Compound & Space group & System & Method & Remark & Result \\
\hline
hexagonal Zn$_2$Sr & P6$_3$/mmc & Cd-on-Zn substitution (6-fold site), 1 out of 24 & GGA-PBEsol & - & N(E) within ~0.4 eV of E$_F$ 0.526 states/eV per atom \\
K2Mg2Si2O7 & P-31m & (10-10) surface, 8.8 Å film & SOGGA & doubtful: it includes the strain energy of another functional's geometry & γ$_{surf}$ 0.78 J/m^2 \\
triclinic PbCuAsO$_4$(010) & P$\bar{1}$ & film thickness 11.4 Å & HSE & - & electron affinity (EA) 3.07 eV \\
monoclinic MnMo$_{5}$Ru$_{2}$C$_{4}$N$_{4}$ & Cm, No. 8 & intermediate defect pair & SCAN+rVV10 & - & N(E) within ~0.4 eV of E$_F$ 0.478 states/eV per atom \\